{"compound": "Sc5SbSe4", "space_group": "C2/m", "system": "S substituting for Se (site 1 of 2), 1 in 12", "method": "OFR2", "DOS near EF (about ±0.4 eV) [states/eV per atom]": 0.569}
{"compound": "Zr2PdNiCu2In2", "space_group": "P-4m2", "system": "Cd_Cu (site 2 of 2), 1/8 substitution", "method": "HSE06", "DOS near EF (about ±0.4 eV) [states/eV per atom]": 0.264}
{"compound": "Ag2PbSnCl6", "space_group": "R3", "method": "PBE0", "theoretical largest Eg near the Fermi energy [eV]": 4.827, "theoretical energy gap between occupied and unoccupied states [eV]": 4.827}
{"compound": "Sr4Zn3Si", "space_group": "Pmm2", "system": "H_i (q = 0), 32 atoms per supercell", "method": "r2SCAN", "DOS near EF (about ±0.4 eV) [states/eV per atom]": 0.644}
{"compound": "Sc4HfTiO10", "space_group": "Amm2", "method": "PBEsol", "directional harmonic mean hole mass ⟨1/mh*⟩⁻¹ [m_0]": 1.461, "energy of mixing ΔE_mix (reference states: Sc2TiO5 and Sc2HfO5, both in space group Cmcm) [meV/atom]": 1.859}
{"compound": "D019 WIr3", "space_group": "P6_3/mmc", "system": "In_W, 1/6 substitution", "method": "PBEsol", "substitution energy [eV]": 1.16}
{"compound": "MgYAu2", "space_group": "P63/mmc", "system": "(10-10) surface, 8.0 Å film", "method": "LDA", "work function φ [eV]": 3.64}
{"compound": "TiCuAl(11-20) surface", "space_group": "P-6m2", "system": "8.4 Å slab", "method": "HSE06", "DOS near EF (about ±0.2 eV) [states/eV per atom]": 0.633}
{"compound": "NbCuIn2", "space_group": "P4/mmm", "system": "neutral In-on-Nb antisite, 32-atom cell", "method": "r2SCAN", "DOS near EF (about ±0.4 eV) [states/eV per atom]": 0.363}
{"compound": "In6N3PAs2", "space_group": "Cm", "system": "V_In (q = 0) (site 6 of 6), 36-atom simulation cell, with respect to the elemental phases", "method": "r²SCAN+D3(BJ)-ATM", "ΔEf [eV]": 2.86}
{"compound": "Nb6WPt(100) surface", "space_group": "I4/mmm", "system": "4.6 Å slab", "method": "r2SCAN", "work function φ [eV]": 4.32}
{"compound": "Ta2NbWC3", "space_group": "R3m", "system": "Ti substituting for Nb, 1 in 4", "method": "HSE06", "DOS near EF (about ±0.4 eV) [states/eV per atom]": 0.288}
{"compound": "InAlTe3(010) surface", "space_group": "P2_1/c", "system": "4.1 Å slab", "method": "PBEsol", "CBM depth below vacuum [eV]": 3.74}
{"compound": "Cs2TaF2Br4(110) surface", "space_group": "C2/m", "system": "12.2 Å slab", "method": "HSE06", "theoretical electronic band gap [eV]": 0.00}
{"compound": "W7MoN8", "space_group": "P2", "system": "neutral N vacancy (site 3 of 3), 32-atom cell, from the pure elements", "method": "HSE06", "remark": "doubtful: it includes the strain energy of another functional's geometry", "ΔEf [eV]": -0.61}
{"compound": "BaAl2Sn2(100) surface", "space_group": "P4/nmm", "system": "5.1 Å slab", "method": "PBEsol", "surface energy [J m-2]": 0.59}